Calculated properties

According to r²SCAN, CoN₂Ti₄ [Cmcm] has a Ti 3d partial density of states at the Fermi level per eV per Ti atom of 0.51, a Co 3d partial density of states at the Fermi level per eV per Co atom of 0.57 and a N 2p partial density of states at the Fermi level per eV per N atom of 0.054.